{"compound": "AlNi3U2", "space_group": "P6_3/mmc", "method": "optB86b-vdW", "remark": "doubtful: it includes the strain energy of another functional's geometry", "formation energy [eV per atom]": -0.32}
{"compound": "Ge2H6Pb", "space_group": "C2/m", "method": "PBEsol", "formation energy [eV per atom]": 0.27}
{"compound": "Cu2O2SSb2Se", "space_group": "P4mm", "method": "LDA", "formation energy [eV per atom]": -0.75}
{"compound": "Ba2IrO6Sr", "space_group": "Fm-3m", "method": "GAM", "formation energy [eV per atom]": -1.75}
{"compound": "palladium monotelluride", "space_group": "Fm-3m", "method": "rSCAN", "formation energy [eV per atom]": -0.27, "measured": "PdTe (kotulskite, P63/mmc): formation enthalpy = -37.7 kJ/mol (298.15 K)"}
{"compound": "MgSnO3", "space_group": "P4/mbm", "method": "r²SCAN", "formation energy [eV per atom]": -1.98}
{"compound": "VWMnGe", "space_group": "F-43m", "method": "MACE-MPA-0 (machine-learned potential)", "remark": "not the ground state", "formation energy [eV per atom]": 0.06}
{"compound": "Al2Cr5Ti", "space_group": "P-4m2", "method": "r²SCAN", "formation energy [eV per atom]": 0.11}
{"compound": "PbSe2Zn", "space_group": "Pmmn", "method": "r2SCAN+rVV10", "formation energy [eV per atom]": -0.59}
{"compound": "Ca2MnO6Sb", "space_group": "C2/m", "method": "r²SCAN", "remark": "not the ground state", "formation energy [eV per atom]": -2.48}
{"compound": "Al3GaIn4Zr8", "space_group": "I4/mmm", "method": "r²SCAN", "formation energy [eV per atom]": -0.49}
{"compound": "BaNa2Pb2Te4", "space_group": "C2/m", "method": "PBEsol", "formation energy [eV per atom]": -0.74}
{"compound": "Sc5PdIn4", "space_group": "P4/mmm", "method": "PBEsol", "formation energy [eV per atom]": -0.58}
{"compound": "BiCa2NbO6", "space_group": "C2/m", "method": "WC", "formation energy [eV per atom]": -2.61}
{"compound": "AuLi2", "space_group": "Immm", "method": "MS-PBEl", "formation energy [eV per atom]": -0.48}
{"compound": "AuRhVZn", "space_group": "I-4m2", "method": "PBEsol", "formation energy [eV per atom]": -0.21}
{"compound": "Cs3O8Rb", "space_group": "C2", "method": "LDA", "remark": "doubtful: it includes the strain energy of another functional's geometry", "formation energy [eV per atom]": -1.22}
{"compound": "FeNi2Rh", "space_group": "P4/mmm", "method": "r²SCAN", "formation energy [eV per atom]": -0.13}
{"compound": "Hg3Se2Te", "space_group": "P31m", "method": "r²SCAN", "remark": "doubtful", "formation energy [eV per atom]": -0.21}
{"compound": "PtNb2Se6", "space_group": "C2/m", "method": "rev-vdW-DF2", "formation energy [eV per atom]": -0.64}
{"compound": "B2FeW2", "space_group": "P4/mbm", "method": "PBEsol", "formation energy [eV per atom]": -0.44}
{"compound": "Si2WZr2", "space_group": "P4/mbm", "method": "HSE06", "remark": "doubtful: it includes the strain energy of another functional's geometry", "formation energy [eV per atom]": -0.83}
{"compound": "BaO6SrZr2", "space_group": "R3m", "method": "SevenNet-0 (machine-learned potential)", "formation energy [eV per atom]": -3.25}
{"compound": "HfZr3P4", "space_group": "P-3m1", "system": "P-3m1 order with 5% unlike pairs", "method": "r²SCAN", "formation energy [eV per atom]": -1.53}
{"compound": "EuHg", "space_group": "R-3m", "method": "mBEEF", "remark": "doubtful: it includes the strain energy of another functional's geometry", "formation energy [eV per atom]": -0.48}
{"compound": "AsB2GaN2", "space_group": "Fmm2", "method": "HSE06", "remark": "doubtful: it includes the strain energy of another functional's geometry", "formation energy [eV per atom]": -0.33}
{"compound": "Hf5Co", "space_group": "Cmmm", "method": "MACE-MPA-0 (machine-learned potential)", "formation energy [eV per atom]": 0.04}
{"compound": "Co2Rh", "space_group": "Fd-3m", "method": "PBEsol", "formation energy [eV per atom]": 0.08}
{"compound": "Ga3Mg2Pt2", "space_group": "C2/m", "method": "r²SCAN", "formation energy [eV per atom]": -0.70}
{"compound": "Bi2C4O16Rb6S", "space_group": "Fd-3", "method": "r²SCAN", "formation energy [eV per atom]": -1.58}
{"compound": "Br6Tl2W", "space_group": "Fm-3m", "method": "LDA", "formation energy [eV per atom]": -0.85}
{"compound": "AlCu2GaRh2Ru2", "space_group": "P4mm", "method": "PET-OMat-S (machine-learned potential)", "formation energy [eV per atom]": -0.19}